Simulation summary

We ran PBEsol on CuNi (space group No. 12) (+3.6% shear strain between [001] and [010]) and found that its theoretical energy band gap is 0.00 eV.